Compound	Symmetry	Case	Functional	Remark	Lowest resonant phonon-scattering frequency, sharp or broad, from the scattering phase shifts [THz]
3C-SiC	F-43m	Br on C's site, charge +3	r²SCAN + T-matrix	not checked against measurements; the defect's scattering is probably a little low; a charged defect's resonance can depend on the cell's size	5.1